Formula	Symmetry	System	Theory	Remark	Result
Na2TiNi2S4 (010)	C2/m, no. 12	5.2 Å thick film	optB88-vdW	doubtful: it includes the strain energy of another functional's geometry	specific surface energy 1.01 J m-2
Hf3Au2Al	Fd-3m, no. 227	Cd_Au, 1 in every 8 substituted	r2SCAN	-	ΔE_sub 1.28 eV
2H-TaSe2	P6_3/mmc, no. 194	-	HSE03	-	density of states N(E) averaged over approximately EF ± 0.4 eV 0.574 states/eV per atom
ZrB2	P-3m1, no. 164	Ni_Zr, 1 in every 18 substituted	SevenNet-l3i5 (machine-learned potential)	-	ΔE_sub 3.35 eV
MgCd3S2Se2 (11-20)	R3m, no. 160	10.5 Å thick film	PBEsol	-	E_vac − E_VBM 5.83 eV
WMnFeAl	F-43m, no. 216	-	MACE-MPA-0 (machine-learned potential)	-	min. optical phonon freq. at Γ (imag. as negative) 164.1 cm^-1
Rh2O3(II)-type Fe2O3	Pbcn	C substituting for O (site 1 of 2), 1 in 24	HSE06	-	largest atomic spin magnetic moment 4.145 μB
V4InGaC2	P-6m2, no. 187	-	HSEsol	-	computed energy band gap 0.00 eV